Calculated properties

NiCo2In3 (P4/mmm) / HSE12s / computed E_gap: 0.00 eV
MgZn2Se3 (P-3m1) / hybrid DFT (HSE06) / computed E_gap: 0.64 eV
Y2GaTe (R-3m), on the lattice of La2GaTe / MS2 / computed E_gap: 0.00 eV
CsKNaSb (P-3m1), -4.5% uniaxial strain along [11-20] / DFT (LDA) / computed E_gap: 0.26 eV
ceria (CeO2), (001)-plane biaxial strain: +2% / DFT (PBEsol) / computed E_gap: 1.82 eV; vs experiment: unstrained CeO2 (Fm-3m): band gap 3.2 eV (bulk)
LaMnAsO6 (P312), on the lattice of LaMnSbO6 / r²SCAN+rVV10 / computed E_gap: 2.25 eV
Sr2Cd3O5 (Immm), constrained to the Sr2Zn3O5 lattice / DFT (r2SCAN) / computed E_gap: 0.00 eV
YZrF6 (Fm-3m), uniaxial [110] strain of +1% / hybrid DFT (HSE06) / computed E_gap: 0.00 eV